Simulation summary

r2SCAN on HSE06 geometries predicts that N$_\text{O}$–Y$_\text{Zr}$ in zircon (ZrSiO$_4$) (0 charge state, spin-1, near-Cs symmetry) has a net spin on all the N atoms of 1.64 electrons, a net spin on all the O atoms of 0.38 electrons, a net spin on all the Si atoms of -0.01 electrons, a net spin on all the Y atoms of 0.01 electrons and a net spin on all the Zr atoms of -0.02 electrons.
r2SCAN on HSE06 geometries gives N on O's site next to N on O's site in rutile SnO2 (space group P42/mnm) (charge 0, spin 1, about C2h symmetry) a net spin on all the N atoms of 1.84 electrons, a net spin on all the O atoms of 0.20 electrons and a net spin on all the Sn atoms of -0.04 electrons.
r2SCAN on HSE06 geometries gives a vanadium-for-Si substitution in β-Si$_3$N$_4$ (spin-3/2 center with charge -2, near-Cs symmetry) a net spin on all the N atoms of 0.34 electrons, a net spin on all the Si atoms of 0.23 electrons and a net spin on all the V atoms of 2.43 electrons.
r2SCAN on HSE06 geometries predicts that N$_\text{O}$–N$_\text{O}$ in C-type Y$_2$O$_3$ (+2 charge state, S = 1, near-C2 symmetry) has a net spin on all the N atoms of 1.69 electrons, a net spin on all the O atoms of 0.11 electrons and a net spin on all the Y atoms of 0.19 electrons.